Crystal	Case	Functional	Remark	Result
AlAs (F-43m) with Se on 1.56% of the As sites (3.4×10²⁰ cm⁻³)	periodic array of neutral dopants, at the undoped r2SCAN lattice, no spin-orbit coupling	r²SCAN	not checked against measurements	electron Fermi energy (EF − Ec) with the donors replaced by host atoms and their electrons compensated by jellium 0.219 eV
Te-doped AlSb (F-43m, 2.7×10²⁰ cm⁻³, 1.56% of Sb sites substituted)	periodic doping, neutral charge state, lattice vectors held at pristine r2SCAN+rVV10 values, SOC off	TASK on r2SCAN geometries	not checked against measurements	height of the Fermi level above the conduction band bottom 0.114 eV